Task: estimate the HSE03 result for BiSb3SeTe5 (space group Cm) (-2% biaxial strain in the (001) plane).
Answer: computed direct gap E$_{g}$,dir 0.422 eV